First-principles data

Q: What does LAK on r2SCAN geometries give for an O atom (bonded to 2 In and 1 Zn; to 3 In without the defect; 2.87 Å from the defect) at an O vacancy holding one H (charge -1; as H on metal; the missing O was bonded to 3 In and 1 Ga; nearest metals Ga at 1.9 Å, In at 2.6 Å, In at 2.7 Å, In at 3.1 Å and Ga at 3.2 Å) in low-density amorphous InGaZnO<sub>4</sub> (5.53 g/cm³) (remark: such values missed their lab check; a learned potential made the glass; metals trap two of the electrons, and in HSE06 such forms are almost never as stable as charge +1; includes a lasting rearrangement of the glass)?
A: The ¹⁷O quadrupole coupling constant (C_Q) is 2.65 MHz.